RhSi (space group Pnma) was studied in PBEsol on r²SCAN geometries, where its formation energy equals -0.89 eV/atom. In the lab, RhSi (P213) shows a formation enthalpy of -122.17 kJ/mol.